compound & space group & case & functional & remark & workfunction [eV] \\
\hline
Ag$_{3}$Cu & - & thin (0001)-oriented layer, approximately 9 Å thick, with Au on the outermost Ag sites & PBEsol+D3 & doubtful & 5.00 \\
YbPtGe(010) & Pnma & slab thickness = 6.5 Å & SCAN+rVV10 & - & 4.05 \\
La$_{5}$AuSn$_{2}$(010) & Pbam & slab thickness = 12.8 Å & r²SCAN+SOC & - & 2.38 \\
CoNiCu4 & P3m1 & (11-20) surface, 5.0 Å film & AM05 & - & 4.11 \\
MgScZr(110) & I4mm & slab thickness = 11.3 Å & EV93 & - & 3.13 \\
Pd$_{4}$Au$_{5}$ & - & thin (001)-oriented layer, t$_{film}$ ≈ 12 Å, surface ∥ parent {100}_cubic, outermost Au → Cu & HSE12 & - & 4.81 \\
Sr$_{2}$AgZn(110) & P4/mmm & slab thickness = 5.4 Å & r²SCAN & - & 2.56 \\
TiPdCuIn & F-43m & (110) surface, 6.7 Å film & HSE06 & - & 4.38 \\
RuRh$_{4}$Al$_{5}$(110) & P4/mmm & slab thickness = 8.4 Å & HSE06 & - & 4.72 \\
MgZr(101) & P4/nmm & slab thickness = 8.7 Å & r²SCAN+SOC & - & 3.54 \\
Cu$_{7}$Al$_{3}$(100) & C2/m & slab thickness = 19.2 Å & PBEsol & - & 4.27 \\
TaWS$_{3}$Te & - & Br substitutional on Te (BrTe) in a sheet, 1-in-6 replacement & HSE06 & doubtful & 5.90 \\